Calculated properties

With DFT-LDA, we obtain for tetragonal Ni3Sc2Y in P4/mmm, no. 123 a density of electronic states g(E) within roughly 0.2 eV on either side of the Fermi level of 0.678 states/eV per atom.
With HSE06+D3(BJ), we obtain for tetragonal V3Se2 in I4/mmm, no. 139 a calculated Eg of 0.00 eV.